VWSe2Te2 (P-6m2); SOGGA (remark: doubtful: it includes the strain energy of another functional's geometry); heat of formation -0.38 eV atom⁻¹